Simulation summary

* Zn2GaNO2 (Cmc21), Pb substituting for Ga, 1 in 6: r²SCAN (remark: doubtful) net spin moment of the cell 0.926 μB
* gadolinium titanate (#227), hafnium dopant on a titanium site, 1 out of 8: M06-SX net spin moment of the cell 56 μB, largest spin moment on one atom 6.888 μB
* Ga2AgLiS4 (#121), tin dopant on a gallium site, 1 out of 8: rSCAN (remark: doubtful) net spin moment of the cell 0.099 μB, largest spin moment on one atom 0.022 μB
* ordered ZnSn0.5Si0.5N2 (#82), neutral zinc on the silicon site, calculated in a cell of 40 atoms: r²SCAN (remark: doubtful: the moment doesn't fit the electron count, so bands are partly filled on this k-mesh) net spin moment of the cell 1.884 μB, largest spin moment on one atom 0.233 μB
* high-temperature tetragonal niobium oxyphosphate, tin dopant on a niobium site, 1 out of 4: TASK net spin moment of the cell 1 μB, largest spin moment on one atom 0.482 μB
* FeGe5N6O3 (#1), dopants far apart: TASK net spin moment of the cell 8 μB, largest spin moment on one atom 3.828 μB
* cadmium iodide, neutral cadmium vacancy in a sheet, calculated in a cell of 36 atoms: r²SCAN+D4 net spin moment of the cell 1.995 μB, largest spin moment on one atom 0.173 μB
* Zn3Al2Se6 (R3), Sn substituting for Al (site 1 of 2), 1 in 8: PBEsol (remark: doubtful: the moment doesn't fit the electron count, so bands are partly filled on this k-mesh) net spin moment of the cell 0.750 μB, largest spin moment on one atom 0.128 μB